Computed values

## CuInAl<sub>4</sub>S<sub>8</sub> (copper indium aluminum sulfide) in R3m
r2SCAN results
bulk over shear modulus: 2.07
longitudinal sound speed: 6.59 km/s
transverse sound speed: 3.57 km/s
mean sound speed: 3.99 km/s
Debye temperature: 449 K
minimum lattice thermal conductivity: 1.1 W/(m K)

## Ca2PbCuF8 in P-1
r2SCAN+U results
net magnetic moment: 0.08 μB per atom

## Y6CTe3Se2 in C2/m
r2SCAN+rVV10 results
permittivity at 633 nm (ε1): 2.9
permittivity at 633 nm (ε2): 5.6

## Cr<sub>2</sub>RuC (chromium ruthenium carbide) in R3m
r2SCAN results
nearest neighbours (Cr–C): 1.94 Å
nearest neighbours (Cr–Ru): 2.62 Å

## Ba<sub>2</sub>Pd<sub>4</sub>GeAs<sub>3</sub> in P-4m2
r2SCAN results
width of hyperbolic range: 0.00 eV
mean interband ε2 from 800 to 2500 nm: 30

## Zr-Ti-Al compound ZrTiAl<sub>2</sub> in P4/mmm
r2SCAN results
states at the Fermi level: 0.48 per eV per atom

## Rb<sub>5</sub>PSe<sub>4</sub>F<sub>2</sub> in Amm2
r2SCAN+rVV10 shifted to the HSE06 gap results
refractive index at long wavelengths: 1.81
electronic permittivity: 3.29
refractive index at 589 nm: 1.88
birefringence at long wavelengths: 0.017
birefringence at 589 nm: 0.021
onset of direct absorption at 1 per μm: 3.10 eV

## K<sub>3</sub>(CO<sub>3</sub>)<sub>2</sub> in Pnnm
r2SCAN results
plasma frequency: 0.52 eV
rms Fermi velocity: 0.43 ×10⁵ m/s
resistivity times mean free path: 85.3 ×10⁻¹⁶ Ω m²
lowest plasma frequency: 0.27 eV
highest plasma frequency: 0.73 eV
resistivity times mean free path along best axis: 41.7 ×10⁻¹⁶ Ω m²

## Sc<sub>3</sub>GeTe<sub>2</sub> in Fddd
r2SCAN results
field gradient Vzz (Ge): 0.49 ×10²¹ V/m²
field gradient's asymmetry (Ge): 0.10
quadrupole coupling size (Ge): 2.31 MHz
highest NQR line (Ge): 0.384 MHz

## Cr5Rh6Pt in Immm
r2SCAN results
remark: metallic, and in good metals electrons carry most of the heat
bulk over shear modulus: 1.71
longitudinal sound speed: 5.75 km/s
transverse sound speed: 3.30 km/s
mean sound speed: 3.66 km/s
Debye temperature: 456 K
minimum lattice thermal conductivity: 1.2 W/(m K)

## Nb-Ga-Al compound Nb<sub>6</sub>GaAl in Pm-3
r2SCAN results
states at the Fermi level: 1.44 per eV per atom

## CoV<sub>2</sub>Te<sub>6</sub> (cobalt vanadium telluride) in C2/m
r2SCAN+rVV10 results
electrons per atom (filled shells, Co 3d): 8.0
band centre from the Fermi level (filled shells, Co 3d): -1.56 eV
electrons per atom (filled shells, V 3d): 3.9
band centre from the Fermi level (filled shells, V 3d): -1.80 eV
electrons per atom (filled shells, Te 5s): 1.9
band centre from the Fermi level (filled shells, Te 5s): -11.30 eV

## C<sub>5</sub>H<sub>10</sub>N<sub>3</sub>O<sub>4</sub>P in P-1
r2SCAN+rVV10 results
elastic constant (C24): -1.0 GPa
elastic constant (C25): 0.2 GPa
elastic constant (C26): 0.4 GPa
elastic constant (C34): 6.2 GPa
elastic constant (C35): 1.9 GPa
elastic constant (C36): 0.7 GPa

## Na<sub>2</sub>TlNiO<sub>4</sub> (sodium thallium nickel oxide) in P2/m
r2SCAN+U results
states at the Fermi level: 0.035 per eV per atom

## Mn-Cu-Zn compound MnCu<sub>7</sub>Zn<sub>4</sub> in P-1
r2SCAN results
largest spin moment within a sphere: 3.86 μB

## Sr-Mg compound Sr<sub>3</sub>Mg<sub>2</sub> in P4/mmm
r2SCAN results
formation energy: -0.03 eV per atom

## Cs<sub>2</sub>NaBiCl<sub>6</sub> (cesium sodium bismuth chloride) in R-3
r2SCAN+rVV10 results
field gradient Vzz (Cl): 8.74 ×10²¹ V/m²
field gradient's asymmetry (Cl): 0.01
quadrupole coupling size (Cl): 17.3 MHz
highest NQR line (Cl): 8.64 MHz

## Fr2USe3 in Cmcm
r2SCAN+rVV10 results
net magnetic moment: 0.00 μB per atom

## MgZnTi<sub>2</sub>O<sub>6</sub> (magnesium zinc titanium oxide) in R3
r2SCAN shifted to the HSE06 gap results
refractive index at 589 nm (across c): 2.24
refractive index at 589 nm (along c): 2.06

## InRhI6 in C2
r2SCAN+rVV10 results
electrons per atom (filled shells, In 5s): 1.1
band centre from the valence band top (filled shells, In 5s): -5.81 eV
electrons per atom (filled shells, In 5p): 1.7
electrons per atom (filled shells, Rh 4d): 8.1
band centre from the valence band top (filled shells, Rh 4d): -2.18 eV
electrons per atom (filled shells, I 5p): 5.1

## SrMgI4 in P2/m
r2SCAN+rVV10 results
nearest neighbours (Mg–I): 2.97 Å
nearest neighbours (Sr–I): 3.24 Å

## Rb2IrCl4F2 in C2/m, no. 12
r2SCAN+rVV10 results
other spins edge below the valence band top: 0.27 eV
other spins edge above the conduction band bottom: 1.78 eV

## Ni-Pd-Au compound NiPd<sub>8</sub>Au<sub>2</sub> in P-1
r2SCAN results
states at the Fermi level per eV per atom of its element (Ni 3d): 0.60
states at the Fermi level per eV per atom of its element (Pd 4d): 0.94
states at the Fermi level per eV per atom of its element (Au 5d): 0.24

## Zr-Cu compound ZrCu<sub>3</sub> in Fm-3m
r2SCAN results
interband ε2 (3 eV): 10
interband ε2 (5 eV): 10